DFT results

At the PBEsol + defect scattering theory level, orthorhombic LuSi (Cmcm, orthorhombic) (remark: not checked against measurements) shows a dilute-limit residual resistivity increase per at.% of excess Lu, off-stoichiometry accommodated by vacancies on the Si sublattice of 114 μΩ-cm.